formula & system & theory & remark & result \\
\hline
amorphous Ga-Zn oxide (Ga:Zn = 5:1) & O atom (bonded to 2 Ga; 2.61 Å from the defect) at interstitial H (charge -1; as H on metal; nearest metals Ga at 1.6 Å, Ga at 1.7 Å, Ga at 2.8 Å, Ga at 3.0 Å and Ga at 3.1 Å) & r²SCAN & such values missed their lab check; a learned potential made the glass; usually not the lowest form at this charge & ¹⁷O quadrupole coupling constant (C_Q) 4.83 MHz; asymmetry parameter η of the electric field gradient tensor 0.43 \\
amorphous 2:1:1 indium-gallium-zinc oxide & O atom (bonded to 3 In and 1 Zn at 2.04 to 2.26 Å), defect-free quenched configuration #8 & r2SCAN with semicore states & such values missed their lab check; a learned potential made the glass & ¹⁷O quadrupole coupling constant (C_Q) -3.53 MHz \\
amorphous In-Ga-Zn oxide (In:Ga:Zn = 4:1:1) & O atom (bonded to 1 In and 2 Zn at 1.88 to 2.07 Å), defect-free, quenched sample 7 & LAK on r2SCAN geometries & such values missed their lab check; a learned potential made the glass & ¹⁷O quadrupole coupling constant (C_Q) 4.87 MHz \\
a-In-Zn-O (cation ratio In:Zn = 2:1) & O atom (bonded to 4 In at 2.11 to 2.30 Å), defect-free quenched configuration #4 & r2SCAN with semicore states & such values missed their lab check; a learned potential made the glass & ¹⁷O quadrupole coupling constant (C_Q) 4.35 MHz \\
amorphous In-Ga-Zn oxide (In:Ga:Zn = 2:1:3) & O atom (neighbours Zn at 1.94 Å (which has 4 O), Ga at 1.96 Å (5 O), Zn at 2.03 Å (4 O), Zn at 2.06 Å (5 O); 3.04 Å from the defect) at an O vacancy holding one H (charge +1; as H on metal; the missing O was bonded to 1 In and 2 Zn; nearest metals Zn at 1.8 Å, In at 2.0 Å, Zn at 2.6 Å, Zn at 3.4 Å and Zn at 3.4 Å) & LAK on r2SCAN geometries & such values missed their lab check; a learned potential made the glass & ¹⁷O quadrupole coupling constant (C_Q) -2.56 MHz; asymmetry parameter η of the electric field gradient tensor 0.64 \\
amorphous 1:4:1 indium-gallium-zinc oxide & O atom (bonded to 2 Ga and 1 Zn; 3.10 Å from the defect) at an O vacancy (charge 0; the missing O was bonded to 3 Ga; nearest metals Ga at 1.5 Å, Ga at 1.6 Å, Ga at 2.6 Å, Ga at 3.5 Å and Zn at 3.5 Å) & r²SCAN & such values missed their lab check; a learned potential made the glass & ¹⁷O quadrupole coupling constant (C_Q) 4.35 MHz; asymmetry parameter η of the electric field gradient tensor 0.71 \\
amorphous 3:1:1 indium-gallium-zinc oxide & O atom (bonded to 3 In; 3.88 Å from the defect) at an O vacancy (charge 0; the missing O was bonded to 2 In and 2 Zn; nearest metals Zn at 1.5 Å, In at 1.9 Å, In at 2.3 Å, Zn at 2.3 Å and Zn at 3.5 Å) & HSE06 on r2SCAN geometries & such values missed their lab check; a learned potential made the glass; it may ionize in a larger cell & ¹⁷O quadrupole coupling constant (C_Q) 4.03 MHz \\
amorphous 4:2:3 indium-gallium-zinc oxide & O atom (bonded to 1 In, 2 Ga and 1 Zn; 3.40 Å from the defect) at an O vacancy holding one H (charge -1; as H on metal; the missing O was bonded to 2 In and 1 Ga; nearest metals In at 1.8 Å, In at 1.8 Å, Ga at 2.1 Å, In at 3.1 Å and Ga at 3.2 Å) & HSE06 on r2SCAN geometries & such values missed their lab check; a learned potential made the glass; it may ionize in a larger cell; metals trap two of the electrons, and in HSE06 such forms are almost never as stable as charge +1 & ¹⁷O quadrupole coupling constant (C_Q) 2.07 MHz \\
amorphous In-Ga-Zn oxide (In:Ga:Zn = 1:3:6) & O atom (bonded to 1 In, 2 Ga and 1 Zn; 3.54 Å from the defect) at interstitial H (charge -1; as H on metal; nearest metals Zn at 1.6 Å, Zn at 1.8 Å, Ga at 2.5 Å, Zn at 3.1 Å and In at 3.2 Å) & r²SCAN & such values missed their lab check; a learned potential made the glass; usually not the lowest form at this charge & ¹⁷O quadrupole coupling constant (C_Q) -1.45 MHz; asymmetry parameter η of the electric field gradient tensor 0.52 \\
amorphous 1:2:1 indium-gallium-zinc oxide & O atom (bonded to 2 Ga and 2 Zn; 2.89 Å from the defect) at an O vacancy with one H 3.9 Å away (charge -1; as H on metal; the missing O was bonded to 2 Ga and 1 Zn; the metals nearest to the vacant site are Ga at 1.3 Å, Ga at 2.1 Å, In at 2.1 Å, Ga at 3.3 Å and Ga at 3.4 Å) & r²SCAN & such values missed their lab check; a learned potential made the glass; metals trap two of the electrons, and in HSE06 such forms are almost never as stable as charge +1; the sign means little, as η is near 1 & ¹⁷O quadrupole coupling constant (C_Q) 2.68 MHz; asymmetry parameter η of the electric field gradient tensor 0.91 \\
amorphous Ga-Zn oxide (Ga:Zn = 2:1) & O atom (bonded to 3 Ga at 1.81 to 1.88 Å), defect-free, quenched sample 4 & r2SCAN with semicore states & such values missed their lab check; a learned potential made the glass & ¹⁷O quadrupole coupling constant (C_Q) 5.06 MHz \\
a-Ga-Zn-O (cation ratio Ga:Zn = 1:1) & O atom (bonded to 2 Ga and 1 Zn; 2.97 Å from the defect) at an O vacancy holding two H (charge 0; as two H on metals; the missing O was bonded to 2 Ga and 1 Zn; nearest metals Ga at 1.7 Å, Ga at 2.9 Å, Ga at 3.1 Å, Zn at 3.6 Å and Ga at 3.7 Å) & LAK on r2SCAN geometries & such values missed their lab check; a learned potential made the glass; includes a lasting rearrangement of the glass & ¹⁷O quadrupole coupling constant (C_Q) 4.79 MHz \\
amorphous Ga-Zn oxide (Ga:Zn = 1:2) & O atom (bonded to 4 Zn; 2.94 Å from the defect) at an O vacancy holding one H (charge +1; as H on metal; the missing O was bonded to 1 Ga and 3 Zn; nearest metals Zn at 1.7 Å, Zn at 2.3 Å, Zn at 2.5 Å, Zn at 2.6 Å and Ga at 3.3 Å) & r²SCAN & such values missed their lab check; a learned potential made the glass; includes a lasting rearrangement of the glass; the sign means little, as η is near 1 & ¹⁷O quadrupole coupling constant (C_Q) 1.50 MHz; asymmetry parameter η of the electric field gradient tensor 0.91 \\
a-In-Ga-O (cation ratio In:Ga = 1:2) & O atom (bonded to 1 In and 2 Ga; 2.14 Å from the defect) at interstitial H (charge +1; as a hydroxyl; nearest metals Ga at 2.4 Å, Ga at 2.4 Å, Ga at 3.0 Å, Ga at 3.1 Å and In at 3.4 Å) & r²SCAN & such values missed their lab check; a learned potential made the glass & ¹⁷O quadrupole coupling constant (C_Q) 3.02 MHz; asymmetry parameter η of the electric field gradient tensor 0.44 \\
amorphous In-Ga-Zn oxide (In:Ga:Zn = 3:1:2) & O atom (bonded to 1 Ga and 3 Zn; 2.65 Å from the defect) at an O vacancy (charge +2; the missing O was bonded to 1 In, 2 Ga and 1 Zn; nearest metals Zn at 2.2 Å, Ga at 2.3 Å, Ga at 2.4 Å, In at 2.5 Å and Zn at 3.4 Å) & LAK on r2SCAN geometries & such values missed their lab check; a learned potential made the glass & ¹⁷O quadrupole coupling constant (C_Q) -3.70 MHz \\
amorphous 1:1:4 indium-gallium-zinc oxide & O atom (bonded to 1 In, 1 Ga and 2 Zn at 1.84 to 2.25 Å), defect-free quenched configuration #5 & LAK on r2SCAN geometries & such values missed their lab check; a learned potential made the glass & ¹⁷O quadrupole coupling constant (C_Q) 2.85 MHz \\
amorphous In-Ga-Zn oxide (In:Ga:Zn = 3:2:1) & O atom (bonded to 3 In and 1 Zn at 2.02 to 2.34 Å), defect-free, quenched sample 6 & LAK on r2SCAN geometries & such values missed their lab check; a learned potential made the glass & ¹⁷O quadrupole coupling constant (C_Q) 2.79 MHz \\
amorphous 1:1:2 indium-gallium-zinc oxide & O atom (bonded to 3 In and 1 Zn; 2.69 Å from the defect) at interstitial H (charge -1; as H on metal; nearest metals Ga at 1.7 Å, In at 1.9 Å, Zn at 2.8 Å, Zn at 2.9 Å and Zn at 3.2 Å) & HSE06 on r2SCAN geometries & such values missed their lab check; a learned potential made the glass; usually not the lowest form at this charge & ¹⁷O quadrupole coupling constant (C_Q) -2.44 MHz \\
a-In-Ga-O (cation ratio In:Ga = 2:1) & O atom (bonded to 2 In and 1 Ga at 1.83 to 2.12 Å), defect-free quenched configuration #6 & r2SCAN with semicore states & such values missed their lab check; a learned potential made the glass & ¹⁷O quadrupole coupling constant (C_Q) 5.30 MHz \\
amorphous 10:1:1 indium-gallium-zinc oxide & O atom (bonded to 3 In and 1 Ga at 1.87 to 2.56 Å), defect-free quenched configuration #6 & r2SCAN with semicore states & such values missed their lab check; a learned potential made the glass & ¹⁷O quadrupole coupling constant (C_Q) 3.39 MHz \\
Ga2O3 with an amorphous structure & O atom (bonded to 3 Ga; 2.91 Å from the defect) at interstitial H (charge -1; as H on metal; nearest metals Ga at 1.5 Å, Ga at 2.2 Å, Ga at 2.7 Å, Ga at 2.8 Å and Ga at 2.9 Å) & r²SCAN & such values missed their lab check; a learned potential made the glass; usually not the lowest form at this charge & ¹⁷O quadrupole coupling constant (C_Q) 6.08 MHz; asymmetry parameter η of the electric field gradient tensor 0.29 \\
a-In-Ga-O (cation ratio In:Ga = 1:1) & O atom (bonded to 1 In and 2 Ga; 1.81 Å from the defect) at an O vacancy (charge 0; the missing O was bonded to 1 In and 2 Ga; nearest metals Ga at 1.4 Å, In at 1.9 Å, Ga at 2.2 Å, In at 3.6 Å and Ga at 3.7 Å) & HSE06 on r2SCAN geometries & such values missed their lab check; a learned potential made the glass & ¹⁷O quadrupole coupling constant (C_Q) 5.16 MHz \\
amorphous 5:1:6 indium-gallium-zinc oxide & O atom (bonded to 3 In and 1 Zn; to 4 In and 1 Zn without the defect; 2.77 Å from the defect) at an O vacancy holding one H (charge -1; as H on metal; the missing O was bonded to 4 In; nearest metals In at 1.5 Å, In at 2.1 Å, In at 2.2 Å, In at 2.5 Å and Zn at 3.7 Å) & LAK on r2SCAN geometries & such values missed their lab check; a learned potential made the glass; it may ionize in a larger cell; metals trap two of the electrons, and in HSE06 such forms are almost never as stable as charge +1 & ¹⁷O quadrupole coupling constant (C_Q) 2.00 MHz \\
In2O3 with an amorphous structure & O atom (bonded to 4 In at 2.07 to 2.60 Å), defect-free quenched configuration #5 & r2SCAN with semicore states & such values missed their lab check; a learned potential made the glass & ¹⁷O quadrupole coupling constant (C_Q) -2.33 MHz \\
a-In-Zn-O (cation ratio In:Zn = 1:1) & O atom (bonded to 3 In and 1 Zn at 2.00 to 2.26 Å), defect-free quenched configuration #5 & LAK on r2SCAN geometries & such values missed their lab check; a learned potential made the glass & ¹⁷O quadrupole coupling constant (C_Q) -1.90 MHz \\
amorphous In-Zn oxide (In:Zn = 1:2) & O atom (bonded to 4 Zn; 3.52 Å from the defect) at interstitial H (charge +1; as a hydroxyl; nearest metals Zn at 2.4 Å, Zn at 2.5 Å, Zn at 2.6 Å, In at 2.7 Å and Zn at 3.0 Å) & HSE06 on r2SCAN geometries & such values missed their lab check; a learned potential made the glass & ¹⁷O quadrupole coupling constant (C_Q) 2.25 MHz \\
amorphous In-Zn oxide (In:Zn = 5:1) & O atom (bonded to 4 In; 2.73 Å from the defect) at an O vacancy holding one H (charge +1; as H on metal; the missing O was bonded to 3 In and 1 Zn; nearest metals In at 2.1 Å, In at 2.2 Å, In at 2.6 Å, Zn at 3.3 Å and In at 3.4 Å) & LAK on r2SCAN geometries & such values missed their lab check; a learned potential made the glass & ¹⁷O quadrupole coupling constant (C_Q) 1.67 MHz \\
amorphous In-Ga-Zn oxide (In:Ga:Zn = 2:3:1) & O atom (bonded to 2 In, 1 Ga and 1 Zn; 3.56 Å from the defect) at an O vacancy with one H 3.4 Å away (charge -1; as H on metal; the missing O was bonded to 2 In, 1 Ga and 1 Zn; the metals nearest to the vacant site are In at 1.5 Å, In at 1.8 Å, In at 2.6 Å, In at 2.8 Å and Ga at 3.4 Å) & HSE06 on r2SCAN geometries & such values missed their lab check; a learned potential made the glass; metals trap two of the electrons, and in HSE06 such forms are almost never as stable as charge +1 & ¹⁷O quadrupole coupling constant (C_Q) 3.55 MHz \\
amorphous In-Ga-Zn oxide (In:Ga:Zn = 1:3:2) & O atom (bonded to 3 Ga; 2.89 Å from the defect) at interstitial H (charge +1; as a hydroxyl; nearest metals Ga at 2.4 Å, Zn at 2.6 Å, Ga at 2.7 Å, Ga at 2.9 Å and Zn at 3.0 Å) & HSE06 on r2SCAN geometries & such values missed their lab check; a learned potential made the glass & ¹⁷O quadrupole coupling constant (C_Q) 6.19 MHz \\
a-In-Ga-O (cation ratio In:Ga = 1:5) & O atom (bonded to 1 In and 2 Ga; 3.07 Å from the defect) at an O vacancy (charge +2; the missing O was bonded to 1 In and 2 Ga; nearest metals Ga at 2.2 Å, In at 2.3 Å, Ga at 2.7 Å, Ga at 2.9 Å and Ga at 3.3 Å) & LAK on r2SCAN geometries & such values missed their lab check; a learned potential made the glass & ¹⁷O quadrupole coupling constant (C_Q) 5.34 MHz \\
a-In-Zn-O (cation ratio In:Zn = 1:3) & O atom (bonded to 4 Zn; 3.39 Å from the defect) at an O vacancy holding one H (charge -1; as H on metal; the missing O was bonded to 2 In and 2 Zn; nearest metals Zn at 2.1 Å, In at 2.2 Å, In at 2.3 Å, Zn at 2.8 Å and Zn at 3.0 Å) & r²SCAN & such values missed their lab check; a learned potential made the glass; it may ionize in a larger cell; metals trap two of the electrons, and in HSE06 such forms are almost never as stable as charge +1 & ¹⁷O quadrupole coupling constant (C_Q) 2.45 MHz; asymmetry parameter η of the electric field gradient tensor 0.73 \\